First-principles data

Formula & Symmetry & Functional & Result \\
\hline
CsRbOs₂O₈ & C2/m, #12 & r2SCAN+rVV10 & formation energy -1.3 eV per atom \\
Pb₂UF₈ & I4/mmm, #139 & HSE & sizes of the largest moments within atomic spheres (U) 1.72 μB \\
orthorhombic yttrium manganite & Pnma, #62 & r2SCAN+U & effective density of valence states at 300 K 1.2e+20 per cm³; distance to the next valence band of its spin 0.54 eV; distance to the valence top of the other spin 1.70 eV \\
BaSr2As4 & Fdd2 & r2SCAN+rVV10 & quadrupole coupling size (Sr) 22.1 MHz; highest NQR line (Sr) 3.58 MHz \\
HfRh₆As₄ & P6̄m2, #187 & r²SCAN & absorption of a small sphere in water (400 to 700 nm) 11 μm²/μm³; absorption of a small sphere in water (700 to 1350 nm) 4.7 μm²/μm³ \\
Sc₈Ru₂Al & Imm2, #44 & r²SCAN & mean Bader charge (Sc) 1.26 e; mean Bader charge (Ru) -3.69 e; mean Bader charge (Al) -2.67 e \\
NbW2Si6 & C222 & r²SCAN & absorption of a small sphere in water (400 to 700 nm) 6.6 μm²/μm³; absorption of a small sphere in water (700 to 1350 nm) 2.2 μm²/μm³ \\
Mg₂ZnNpO₆ & R3, #146 & r2SCAN+U & field gradient Vzz (Zn) 1.53 ×10²¹ V/m²; field gradient's asymmetry (Zn) 0.00; quadrupole coupling size (Zn) 4.52 MHz; highest NQR line (Zn) 1.35 MHz \\
Tl₂Co₃AcF₁₂ & R3̄, #148 & r2SCAN+U & electrons per atom (filled shells, Tl 6s) 1.8; band centre from the Fermi level (filled shells, Tl 6s) -2.41 eV; electrons per atom (filled shells, Tl 6p) 0.4; band centre from the Fermi level (filled shells, Tl 6p) -3.56 eV; electrons per atom (filled shells, Co 3d) 6.9; band centre from the Fermi level (filled shells, Co 3d) -3.52 eV \\
sodium bismuthide & P3̄c1, #165 & r2SCAN+rVV10 & hole mass (in the ab plane) 0.96 m_e; hole mass (along c) 3.2 m_e \\
ZrInAl2 & P4/mmm & r²SCAN & unscreened plasma energy of free electrons 6.46 eV; least unscreened plasma energy over polarisations 6.39 eV; lowest plasmon 14.67 eV; sunlight absorbed by an opaque piece 39 %; daylight through a 10 nm film 26 %; width of hyperbolic range 0.00 eV \\
BaNiSc2S4 & Cmcm & r²SCAN & elastic constant (C11) 163 GPa; elastic constant (C12) 55.1 GPa; elastic constant (C13) 39.8 GPa; elastic constant (C22) 133 GPa; elastic constant (C23) 53.4 GPa; elastic constant (C33) 151 GPa \\
LiTl(SeO4)2 & C2/m & r2SCAN shifted to the HSE06 gap & refractive index at 589 nm (along b) 1.89; refractive index at 589 nm (at 36° from a) 1.89; refractive index at 589 nm (at 37° from c) 1.93 \\
K₃Ti₈O₁₇ & Cm, #8 & r2SCAN+U & electron effective mass 3.20 electron masses \\
Y6SbP4 & Cmcm & r²SCAN & nearest neighbours (Y–P) 2.71 Å; nearest neighbours (Y–Sb) 3.06 Å \\
LiPbPuBr₆ & P3̄1c, #163 & r2SCAN+U & electrons per atom (filled shells, Br 4p) 5.4; band centre from the valence band top (filled shells, Br 4p) -1.98 eV \\
Ba₂CaPt₄In₃ & P4̄m2, #115 & r²SCAN & mean Bader basin volume (Ba) 27.0 Å³; mean Bader basin volume (Ca) 14.0 Å³; mean Bader basin volume (Pt) 30.3 Å³; mean Bader basin volume (In) 21.5 Å³ \\
Ca₃Ta₄O₁₂F₂ & R3̄m, #166 & r2SCAN shifted to the HSE06 gap & refractive index at long wavelengths 1.96; electronic permittivity 3.83; refractive index at 589 nm 2.00; birefringence at long wavelengths 0.051; birefringence at 589 nm 0.058; Abbe number 31 \\
CaIn₂TiO₆ & R3, #146 & r²SCAN & bulk modulus 164 GPa \\
Sr₂Cu₃ZnGa₄ & P4̄m2, #115 & r²SCAN & electrons per atom (filled shells, Cu 3d) 9.7; band centre from the Fermi level (filled shells, Cu 3d) -3.17 eV; electrons per atom (filled shells, Zn 3d) 9.9; band centre from the Fermi level (filled shells, Zn 3d) -7.46 eV; electrons per atom (filled shells, Ga 4s) 1.5; band centre from the Fermi level (filled shells, Ga 4s) -6.16 eV \\
RbHg2F8 & P-1 & r²SCAN & states at Fermi level with spin-orbit coupling 0.38 per eV per atom \\
Sr₂Pt₆GaGe & C2/m, #12 & r²SCAN & unscreened plasma energy of free electrons 3.21 eV; least unscreened plasma energy over polarisations 2.50 eV; sunlight absorbed by an opaque piece 45 %; daylight through a 10 nm film 26 %; width of hyperbolic range 0.00 eV; mean interband ε2 from 800 to 2500 nm 29 \\
Mg2PdGa6 & C2/m & r²SCAN & volume 18 Å³ per atom \\
K₃Er₂ScSe₆ & C2/m, #12 & r2SCAN+rVV10 & nearest neighbours (Sc–Se) 2.75 Å; nearest neighbours (Er–Se) 2.84 Å; nearest neighbours (K–Se) 3.23 Å \\